## GaCa₃P₃ in Cmce, No. 64
r2SCAN shifted to the HSE06 gap results
computed E_onset − E_g: 0.54 eV
direct absorption onset at α = 10 μm⁻¹: 2.50 eV
linear absorption coefficient (direct transitions, 589 nm): 2.6 per μm
ideal solar cell efficiency for a 0.5 μm thick absorber with direct absorption only: 19.4 %